Simulation summary

According to PBEsol on HSE06 geometries, a vacancy of Si in beta-Si3N4 (space group P63/m) (charge -1, spin 1/2, about C1 symmetry, nucleus: N with 1 N at 1.50 Å and 2 Si at 1.73 to 1.77 Å, part of the defect, 4.01 Å from the atom with the most spin) has an isotropic ¹⁴N hyperfine coupling a of -0.09 MHz, an axial ¹⁴N hyperfine coupling b (A∥ = a + 2b) of 0.07 MHz, a quadrupole coupling eQVzz/h of ¹⁴N of 6.61 MHz and a net spin on the atom (in its Voronoi cell) of 0.000 electrons.